Computed values

[r2SCAN] Ga on Hf's site near the interface of amorphous HfO2 on amorphous InGaZn4O7, 0.7 Å into the amorphous HfO2 from interface 1, at a site bonded to 5 O (remark: one site in one model; the glass itself may hold the carrier; the same calculation in HSE06 missed its lab check): transition level above valence band of amorphous InGaZn4O7 (+1/-1) = 0.32 eV
[TASK] oxygen vacancy (V_O) close to the interface between amorphous Al2O3 and amorphous InGaZn4O7, 3.0 Å deep in the a-Al2O3 layer measured from interface 1, bonded to 3 Al (remark: one site in one model; a metastable level in HSE06; includes a wider rearrangement of the stack; not converged with the cell's size; the same calculation in HSE06 missed its lab check): transition level above valence band of amorphous InGaZn4O7 (+1/0) = 1.91 eV